DFT results

1. gaseous SnCl2(NMe2)2: PBE0-D3(BJ) r(Sn-Cl) between the central atom and the ligand 2.331 Å, r(Sn-N) between the central atom and the ligand 1.998 Å, intrinsic atomic orbital charge on the central Sn 1.39 e, Bader partial charge on the Sn centre 2.10 e
2. beta-Si3N4 (P63/m, hexagonal), substitutional Sb on the Si site, total magnetic moment 1 μB for q = 0 and 0 μB for q = -1, metastable configuration at q = 0: HISS (remark: it has rearranged away from the named sites; one charge is never the lowest (negative U); from an extrapolated curve; such barriers missed their lab check, and real ones can be far lower) classical barrier to hole trapping by the defect in charge state -1, from configuration-coordinate curves 0.48 eV
3. Rh2Si (Pnma, orthorhombic), vacancy on the Rh sublattice: GGA-PBEsol (remark: the same calculation in r2SCAN missed its lab check on diffusion in compounds) migration energy along a 1.70 eV, activation energy for diffusion along a (formation + migration), stoichiometric crystal at 300 °C 3.23 eV, migration barrier along b 1.02 eV, activation energy for diffusion along b (formation + migration), stoichiometric crystal at 300 °C 2.56 eV, migration barrier along c 1.70 eV, c-axis diffusion activation energy Q, E_f + E_m, stoichiometric composition at 300 °C 3.23 eV
4. reduction half-reaction [Mo(OH)3(H2O)3]⁺ + H⁺ + e⁻ ⇌ [Mo(OH)2(H2O)4]⁺ in aqueous solution: LC-ωPBE-D3(BJ)/SMD//B3LYP-D4 with no outer waters (remark: the same calculation in ωB97M-V/SMD missed its lab check; the method's mean absolute error on like measurements is 0.44 V) standard reduction potential on the SHE scale -0.01 V
5. amorphous 4:2:3 indium-gallium-zinc oxide, O atom (bonded to 2 In and 1 Zn; 3.43 Å from the defect) at interstitial H (charge -1; as a hydroxyl; nearest metals In at 2.6 Å, In at 2.8 Å, Zn at 2.8 Å, In at 2.9 Å and Zn at 3.0 Å): LAK on r2SCAN geometries (remark: such values missed their lab check; a learned potential made the glass; it may ionize in a larger cell; metals trap two of the electrons, and in HSE06 such forms are almost never as stable as charge +1) nuclear quadrupole coupling constant C_Q of ¹⁷O 4.50 MHz
6. adsorbate-free cubic-phase TaN(100) with structural distortion, surface Ta atom (bonded to H and 5 N; 0.5 Å below the adsorbate-free surface's top heavy atom) beside reacted HCl (split into Cl (on Ta) and H (on Ta)), θ = 0.65 nm⁻²: r2SCAN on r2SCAN+rVV10 geometries (remark: the thin slab distorts; the surface is metastable, as it has a lower form; other products may be lower) ground-state QTAIM charge of Ta 1.97 e, net Bader charge of the core-ionized tantalum atom, core-hole charge included 1.43 e
7. bare Ru(0001) slab, C atom (bonded to 3 H and O) of intact adsorbed SiMe3(OMe), θ = 0.99 nm⁻²: PBEsol ΔSCF on r2SCAN+rVV10 geometries (remark: not checked against measurements) core-level C 1s binding-energy shift (relative to C bonded to 3 H and O in gaseous SiMe3(OMe), after adding the adsorbate-free surface's work function) -0.96 eV
8. an antiparallel bilayer of HfSe2 in AbC AcB stacking, at -2% biaxial strain, sites lettered from the bottom, anions in capitals: optB86b-vdW (remark: not checked against measurements; rough, as the gap is nearly or fully closed) electrostatic potential step Δφ across the slab (vacuum above minus below) 92.6 mV, rigid-layer shear (C) mode frequency 11.7 cm-1, LB mode frequency (rigid-layer approximation) 27.2 cm-1, ⟨φ⟩_top − ⟨φ⟩_bottom (layer averages of the electrostatic potential at the atoms) 79.5 mV